Calculated properties

compound & space group & system & method & remark & result \\
\hline
zinc-blende GaP & F-43m & Pd on Ga's site, net spin 2 μB at charge +1 and 3 μB at charge 0 & HSE06 & the spin is unsure; such values missed their lab check & lattice relaxation energy in charge state +1, starting from the relaxed structure of charge state 0 0.10 eV; Huang–Rhys factor S for relaxation in charge state +1 from the geometry of charge state 0 5.2; effective phonon energy ħΩ in charge state +1, along the +1/0 configuration coordinate 17 meV; lattice relaxation energy in charge state 0, starting from the relaxed structure of charge state +1 0.12 eV; Huang–Rhys factor S for relaxation in charge state 0 from the geometry of charge state +1 5.8; effective phonon energy ħΩ in charge state 0, along the +1/0 configuration coordinate 19 meV \\
adsorbate-free Si(100) with tilted dimers in a p(2×2) arrangement & - & band of the bend of CH bonded to two C and Hf (mixed with the C-C stretch of CH bonded to two C and Hf; antisymmetric deformation of CH3 bonded to N; the highest in wavenumber of 6 such; 2 modes per cell) at the reacting site after the step HfCp(NMe2)3 → Hf(C5H5)(NMe2)2* + NMe2*, 1.2 nm² surface cell & PBEsol & not checked against measurements; the product may have lower forms; rough, from few k-points & in-plane IR intensity per cell (x + y) 14 km/mol \\
aqueous cleavage of the Si-B bond of SiF3-BH3⁻ (a cluster model of boron-doped silicon) by water & - & model with 3 extra explicit waters, reacting associatively in pure water & ωB97M-V/C-PCM//B3LYP-D4 & this method missed its lab check; the change with temperature is unreliable & log10 of the pseudo-first-order Eyring rate constant per bond in s⁻¹ at 80 °C in pure water -9.8; log10 of the pseudo-first-order Eyring rate constant per bond in s⁻¹ at 160 °C in pure water -7.2 \\
InGaZnO4 & P2/m & Hf on In's site next to a vacancy of Ga, with its cations ordered, on the In site with 6 O neighbours at a mean 2.19 Å, net spin 0 μB at charge +2 and 1 μB at charge +1, in a metastable form at charge +2 and +1 & HSE06 & the same atoms are lower as another defect; the spin is unsure; may be a broken-symmetry spin state; such values missed their lab check & luminescence band width at 0 K for capture of an electron by the defect with charge +2 0.48 eV \\